| Compound | Space group | Functional | Remark | E_form [eV/atom] |
|---|---|---|---|---|
| Ta4P4TeSe3 | C2 | PET-MAD-S 1.6 (machine-learned potential) | - | -0.69 |
| BaTiN2 | P4/nmm | LDA | - | -1.58 |
| Sn4SSe2Te | Cmmm, No. 65 | r²SCAN | - | -0.36 |
| BaAlAu2Zn | I-4m2, No. 119 | optB86b-vdW | - | -0.58 |
| Mo3TiC2Sn2 | P3m1, No. 156 | PET-OMAD-S (machine-learned potential) | - | -0.28 |
| LiCdPSe4 | I-4, No. 82 | WC | - | -0.45 |
| Hf2WIn | P4/mmm, No. 123 | AM05 | - | -0.14 |
| ScAgSe2 | C2/m | r²SCAN | - | -1.29 |
| InGa2AlAs4 | I-4, No. 82 | LDA | - | -0.33 |
| Hf2CS MAX phase | - | LDA | doubtful: it includes the strain energy of another functional's geometry | -1.59 |
| SrLaPt2P2 | P-3m1, No. 164 | PET-MAD-S 1.6 (machine-learned potential) | - | -1.41 |
| SnPbGeTe3 | Cc, No. 9 | SevenNet-l3i5 (machine-learned potential) | - | -0.26 |
| NaLaHfSnO6 | R3, No. 146 | RPA@r²SCAN | doubtful: it includes the strain energy of another functional's geometry | -2.94 |
| Zr3PtNi2Zn3 | P-62m, No. 189 | HSE06 | doubtful: it includes the strain energy of another functional's geometry | -0.56 |
| SrBiSbSnO6 | R3, No. 146 | r²SCAN | - | -1.76 |
| W3TiSe4Te4 | Pmm2, No. 25 | PBEsol | doubtful: it includes the strain energy of another functional's geometry | -0.43 |